Crystal & Case & Theory & Remark & Result \\
\hline
RP Ca$_{2}$HfO$_{4}$ & Pbca phase, (001) film at a biaxial misfit strain of -2%, ideal RP parent-cell axes with a ≤ b & PBEsol on r2SCAN+rVV10 geometries & not checked against measurements & mean Born effective charge of Ca along a 2.31 e; mean Born effective charge of Ca along b 2.31 e; mean Born effective charge of Ca along c 2.54 e; mean Born effective charge of Hf along a 5.57 e; mean Born effective charge of Hf along b 5.57 e; mean Born effective charge of Hf along c 4.79 e \\
perovskite CaTiO3 with 6 Y for Ca and 6 Al for Ti in 8 formula units & one quasi-random cell, stress-free, space group Pm, pseudocubic axes a ≤ b ≤ c & PBEsol on r2SCAN+rVV10 geometries & not checked against measurements & mean Born effective charge of Ca along a 2.41 e; mean Born effective charge of Ca along b 2.56 e; mean Born effective charge of Ca along c 2.76 e; mean Born effective charge of Y along a 3.80 e; mean Born effective charge of Y along b 3.97 e; mean Born effective charge of Y along c 3.81 e \\
perovskite BaTiO$_{3}$:Ca (6 Ca_Ba per 8 f.u.) & single SQS, zero stress, space group P42mc, pseudocubic axes a ≤ b ≤ c & PBEsol on r2SCAN+rVV10 geometries & not checked against measurements & mean Born effective charge of Ca along a 2.51 e; mean Born effective charge of Ca along b 2.51 e; mean Born effective charge of Ca along c 2.57 e; mean Born effective charge of Ba along a 2.76 e; mean Born effective charge of Ba along b 2.76 e; mean Born effective charge of Ba along c 2.79 e \\